Simulation summary

According to DFT (PBE), In₅Al₂P₆As (Imm2, no. 44) has a lattice constant a of 4.137 Å, a lattice parameter b of 4.145 Å and a unit-cell parameter c of 41.01 Å. At the DFT (PBEsol) level, the (001) surface of CoB (Pnma) (3.9 Å film) shows an E_vac − E_F of 5.34 eV. According to HSE06@PBE, the (110) surface plane of cubic gallium monoarsenide (4.1 Å thick) has an EA of 3.48 eV. In experiments on it, the electron affinity is 4.07 eV (single crystal, (110) face, photoelectric threshold minus gap). At the DFT (PBEsol) level, a (001) film of KI (about 10 Å thick) shows a lattice constant a of 4.944 Å, a ⟨d_NN⟩ of 3.474 Å and a thickness d from the bottommost to the topmost atom of 7.056 Å. At the revPBE+D3(BJ) level, the (100) surface plane of Ga₂BAs₃ (Imm2, no. 44) (5.7 Å thick) shows an EA of 4.61 eV. According to DFT (PBEsol), Ge substituting for Al (site 1 of 5) in InAl5N6 (P3m1) (20% Ge) has a lattice constant a of 3.192 Å, a unit-cell parameter c of 15.90 Å, an avg. dopant–NN distance (4 neighbors) of 1.936 Å and a lattice volume change on a per-atom basis of 3.977 %. At the PBE0@PBE level, the (10-10) surface of Mg4PBr5 (P-62m) (13.6 Å film) shows a calculated direct gap E_g,dir of 4.127 eV. According to DFT-LDA, the (010) surface plane of PtNiSi₂ (Pmc2₁, no. 26) (17.4 Å thick) has an E_vac − E_F of 4.78 eV. According to rev-vdW-DF2, WMoS3Se (R3m) has a lattice constant a of 3.205 Å and a unit-cell parameter c of 37.47 Å. According to DFT (r2SCAN), substitutional antimony on the germanium site (SbGe) (site 1 of 2) in GeSi₂N₄ (Pm, no. 6) (on 1 of 4 sublattice sites) has a net μ_spin per cell of 0.999 μ_B and a maximum spin magnetic moment on a single atom of 0.213 μ_B. At the DFT-LDA level, the (111) surface plane of fcc nickel (10.0 Å thick) shows an E_vac − E_F of 5.33 eV. Experiment gives the (111) surface of Ni (Fm-3m) a work function of 5.22 eV (fcc, single crystal, (111) face, thermionic emission). At the DFT (r2SCAN) level, a nanosheet of β-zirconium chloronitride (2-layer slab) shows an E_vac − E_VBM of 6.85 eV. At the DFT (PBEsol) level, neutral aluminum on the indium site (AlIn) (next to 1 As and 3 P) in In₂Al₂P₃As (Pm, no. 6) (cell size N_atoms = 32) shows a mean outward relaxation of the nearest neighbours around the defect of -0.135 Å and a max. displacement of host atoms of 0.141 Å. At the PBE+D4 level, a sheet of BiTeI (P3m1) (3 layers) (remark: doubtful) shows an EA of 3.83 eV. At the DFT-LDA level, the (112̄0) surface plane of WC-type molybdenum monocarbide (8.8 Å thick) shows a calculated E_gap of 0.00 eV. Experiment gives bulk MoC (NaCl type, Fm-3m) a band gap of 0 eV (a metal, no gap). At the MACE-MPA-0+D3(BJ) (machine-learned potential) level, In2GaP3 (P3m1) shows a volume per atom of 24.1 Å³ per atom. At the DFT (r2SCAN) level, the (101̄0) surface plane of β-tritin tetranitride (7.6 Å thick) shows a surface energy per unit area of 1.48 J/m2. At the DFT (r2SCAN) level, the (101̄0) surface plane of δ′-niobium(III) nitride (5.1 Å thick) shows a surface energy per unit area of 2.35 J/m2. At the HSE06@PBE level, the (101̄0) surface plane of Cs₂ClBr (R3̄m, no. 166) (8.9 Å thick) shows a calculated direct gap E_g,dir of 4.332 eV. According to MACE-MPA-0 (machine-learned potential), InGaAl₂Sb₄ (Cm, no. 8) has a Voigt–Reuss–Hill shear modulus of 23.02 GPa, a Hill-averaged Young's modulus of 59.51 GPa, an isotropic Poisson ratio (VRH) of 0.293, a calculated Vickers hardness (empirical relation) of 3.476 GPa, a polycrystalline longitudinal elastic wave velocity v_l of 4.040 km/s and a transverse sound velocity v_t of the polycrystalline aggregate of 2.187 km/s. At the DFT (PBEsol) level, RbCu3S2 (C2/m) shows a m_e* of 0.22 m₀. At the DFT (PBE) level, Ba substituting for Na in NaLiNb2O6 (R3) (1 in 4) (remark: doubtful: it includes the strain energy of another functional's geometry) shows a substitution energy E_sub of -0.44 eV. At the DFT (PBE) level, a (10-10) film of FeSi (about 7 Å thick, with Ge for the outermost Si) shows a calculated E_gap of 0.00 eV. According to DFT (PBE), the (11-20) surface of PbGeCSi (R3m) (5.8 Å film) has an E_vac − E_F of 4.52 eV.